crystal & symmetry & system & theory & result \\
\hline
BiCuP2S6 & R-3 & - & DD-r2SCANH with spin-orbit coupling & difference between the lowest direct and fundamental band gaps (E_dir − E_g) in DD-r2SCANH 0.33 eV \\
GeW7S16 & P-6m2 & - & HSE06+D3 & net spin moment 0.00 Bohr magnetons per atom \\
Hf2ZrN4 & Cmcm & - & HSE06 with spin-orbit coupling where it matters, at 300 K & hole density-of-states effective mass (HSE06) 1.28 m0 \\
Li3CoMn2O6 & C2 & - & HSE & calculated bandgap 2.64 eV \\
Mo3Zn2N & P4132 & - & r2SCAN+rVV10 & density 9.33 g/cm^3; energy above the convex hull of competing phases 36 meV atom⁻¹; atomisation energy per atom 4.59 eV per atom; total density of states (TDOS) at E_F 0.53 per eV per atom \\
Sr3MgZn7 & Cmcm & - & r²SCAN & shear modulus G 14 GPa; tensile modulus 38 GPa \\
skutterudite cobalt triarsenide & - & N interstitial defect & the study of a defect (r2SCAN, against HSE06's band edges) & formation energy of the defect with the Fermi level at mid-gap, under growth conditions that favour it 3.16 eV; interstitial formation energy at mid-gap (elemental reference) 2.13 eV \\
SrZn2O3 & Cmc21 & - & r²SCAN & shear modulus G 29 GPa; tensile modulus 81 GPa \\
YTi4N5 & Immm & (011) face & r²SCAN & surface energy σ 1.25 J/m2 \\
HoZrAl4 & F-43m & - & r²SCAN & density 5.40 g/cm^3; energy above the convex hull of competing phases 20 meV atom⁻¹; total density of states (TDOS) at E_F 0.30 per eV per atom \\
Hg2Cd2ZnTe5 & C2 & - & HSE & calculated smallest direct gap 0.94 eV; calculated energy gap including spin-orbit interaction 0.64 eV \\
BaPb2Bi2 & R-3m & - & r²SCAN & density 8.28 g/cm^3; energy above the convex hull of competing phases -23 meV atom⁻¹; atomisation energy per atom 2.95 eV per atom; total density of states (TDOS) at E_F 0.04 per eV per atom \\